DFT results

B4La3(100) slab in Immm, d_slab = 4.8 Å
functional: HISS
remark: doubtful: it includes the strain energy of another functional's geometry
surface energy σ: 1.42 J/m2

A15 Cr3Ge, Si incorporated on the Ge sublattice (Si_{Ge}), 1 of 8 replaced
functional: DFT (r2SCAN)
a-axis lattice constant: 4.538 Å
average distance from the impurity site to the 12 nearest atoms: 2.512 Å
change in average atomic volume: -0.543 %

MoTa2Ti in Immm, Sn incorporated on the Ta sublattice (Sn_{Ta}), 1 of 18 replaced
functional: hybrid DFT (HSE06)
DOS near EF (about ±0.4 eV): 0.814 states/eV per atom

Zr2TaSe5Te in P1, neutral Ta interstitial, 36-atom cell
functional: HISS
DOS near EF (about ±0.4 eV): 0.298 states/eV per atom

N2NbV(100) slab in Imm2, d_slab = 7.1 Å
functional: DFT (r2SCAN)
WF: 4.04 eV

NiSi(100) slab in Pmmn, d_slab = 8.8 Å
functional: WC
DOS near EF (about ±0.2 eV): 0.396 states/eV per atom

Cu3O8V2 in P-1, Ge incorporated on the vanadium sublattice (Ge_{V}), 1 of 4 replaced
functional: Hartree-Fock
total magnetization of the cell: 5 μ_B
maximum local spin moment: 0.945 μ_B

InNi8Sn2 in Immm
functional: r2SCAN-L
DOS near EF (about ±0.4 eV): 0.921 states/eV per atom

BiCuS2(100) slab in Fdd2, d_slab = 7.6 Å
functional: DFT (PBEsol)
surface energy σ: 0.23 J/m2

AuCsSe3(110) slab in C2/c, d_slab = 11.0 Å
functional: PBEsol+D3(BJ)
ionisation energy: 5.02 eV

Fr4Se4Ti in I-42m, neutral Se monovacancy (V_{Se}), supercell size: 36 atoms
functional: M06-SX
calculated largest gap near EF: 1.695 eV
calculated energy separation between the highest filled and lowest empty states: 1.040 eV

α-MoO3, Ge incorporated on the O sublattice (Ge_{O}) (site 1 of 3), 4.17% Ge-doped
functional: DFT (LDA)
remark: doubtful
total magnetization of the cell: 0.000 μ_B
maximum local spin moment: 0.000 μ_B